Computed values

When diffusive transport of phosphorus along the Σ3[1-10](111) symmetric tilt GB in rhodium (fcc) is calculated with DFT-PBEsol (remark: the same calculation in r2SCAN missed its lab check), the solute segregation energy from the preferred site in bulk rhodium (negative for binding) is -0.08 eV.
When interstitial Pt in HfZrO4 [P-1] (an ordered alloy, with the pure elements as reservoirs) is calculated with rev-vdW-DF2 with HSE06 band edges (remark: a lower state may be missing; not checked against measurements), the formation energy ΔEf with the Fermi level at the center of the bandgap is 4.04 eV and the defect charge state q (EF at midgap) is 2 e.
When the gas-phase dissociation BH(tBu)2⁺ → BH(tBu)⁺ (rearranged) + tBu is calculated with ωB97M-V//ωB97X-D3(BJ) (remark: not checked against measurements), the reaction energy for dissociation at 0 K is 0.90 eV.
We ran RPBE + transition-state theory with a kT/h prefactor on a threefold-coordinated Ge atom with one dangling bond and three Ge neighbours, near the interface between Al2O3 and Ge(001) (0.7 Å into the Ge from interface 1, the upper (001) face of Ge against Al2O3, total charge 0, reaction: Ge• + NH3 → Ge-NH2 + H) (remark: one path at one site in one model; the bonds that change differ from those named; the released atom ends up bonded, not free; a carrier stays in the bands, so the reacting atoms have another charge; not checked against measurements) and found that its log10(kf/s⁻¹) with zero-point energy correction at 125 °C is -1.4, its log10(kf/s⁻¹) with zero-point energy correction at 400 °C is 4.7, its log10(k_rev/s⁻¹) with zero-point energy correction at 125 °C is -7.9 and its log10(k_rev/s⁻¹) with zero-point energy correction at 400 °C is 0.8.
We ran HSE06 at r²SCAN's lattice on As on Si's site next to Cl on C's site in 4H-SiC [P63mc] (4H polytype, charge 0, Cs symmetry, atom: the defect's Cl, with 3 Si as neighbours) and found that its Einstein frequency along the stiffest axis (all other atoms fixed) is 309 1/cm.
We ran r²SCAN+rVV10 on In0.5Ga0.5As(110) slab, initially bare, with Cl surface coverage of 4.1 atoms per square nanometre (surface area of 1.46 nm² per cell) (remark: a rebuilt layer, which a real surface needn't reach; the alloy is an ordered stand-in) and found that its mean Bader charge before modification of surface Ga bonded to 1 Cl of the added atoms is 0.67 e, its mean net atomic charge (Bader) after modification, surface Ga with 1 added Cl neighbours is 0.86 e, its dbb(Ga–As), mean over intact back bonds, before modification, surface Ga bonded to 1 added Cl is 2.428 Å and its mean Ga–As back-bond length after modification, intact back bonds of surface Ga bonded to 1 added Cl is 2.457 Å.
When the cleavage of the Ti–O bond by HF in water for the Ti(OH)F2-OTi(OH)3 cluster model of TiO2 (extra explicit waters: 3, etchant: 1 M, path: new group binds to the metal first) is calculated with LC-ωPBE-D3(BJ)/SMD//B3LYP-D4 (remark: this method missed its lab check; rough, as its top isn't a saddle; the metal has fewer neighbors than in many solids, so may react far more easily than its film; the metal may hold too few waters; ωB97M-V's barriers on metals are below measured ones; forms with a further bridge, which can be much lower, were left out), the Gibbs free energy barrier at 25 °C (largest rise from the reactants or any preceding minimum) is 50.1 kJ mol⁻¹ and the base-10 logarithm of the per-bond Eyring rate in s⁻¹ at 25 °C and an etchant concentration of 1 mol L⁻¹ is 4.0.
When tetragonal HfO2:Si,Ti (P42/nmc, 3.12% Si and 3.12% Ti relative to all cations) (unstressed, disorder represented by a single Hf30SiTiO64 quasirandom cell) is calculated with DFT-PBEsol (remark: the same calculation in r2SCAN+rVV10 missed its lab check; the tetragonal cell is distorted, and is tetragonal only on average), the relative energy with respect to the ferroelectric Pca2_1 phase is 17.4 meV per formula unit.
We ran ωB97M-V/SMD//B3LYP-D4 with no outer waters on the aqueous [Sn(C6H4O2)2(H2O)2] complex (distorted octahedral, singlet, ligand bound by 4 phenolic O; ligand, in any protonation state: catecholate) and found that its Sn partial atomic charge (IAO) is 1.96 e, its mean intrinsic atomic orbital charge per catecholate ligand is -1.19 e, its average intrinsic atomic orbital (IAO) charge per coordinated water molecule is 0.21 e and its q_IAO(most positive H) is 0.451 e.
We ran HISS on a zinc–vacancy defect pair (Zn_Al–V_Al) in AlN (overall spin moment 3 μB when the defect charge is -1, 2 μB when it is -2) (remark: the spin is unsure; the pair isn't bound at some charges; this method missed its lab check) and found that its (1−/2−) level relative to the valence band maximum is 2.76 eV and its (1−/2−) level's depth below the conduction band minimum is 3.86 eV.
We ran r²SCAN ΔSCF on a bromine–vacancy defect pair (Br_Te–V_Cd) in CdTe (charge -1, atom: Br with 3 Cd at 2.84 Å, part of the defect) (remark: such values missed their lab check, which had only other elements) and found that its Br 3d core-level binding energy shift relative to substitutional Br on the Te site in charge state +1 is -0.70 eV, its Br 3d BE shift due to initial-state effects, relative to the Br-on-Te defect at q = +1 is -0.80 eV and its Br 3d XPS shift due to final-state effects (referenced to bromine substituting for tellurium in the +1 charge state) is 0.10 eV.
When the reaction Te (adatom) + As (top layer) → Te (top layer) + As (adatom) (an adatom's exchange into the top layer) on clean AlAs(110) (1.36 nm² cell) is calculated with ωB97M-V//r²SCAN+rVV10 (remark: not checked against measurements), the energy change of the reaction is 0.21 eV and the E_rxn to the product, at the best site located is 0.11 eV.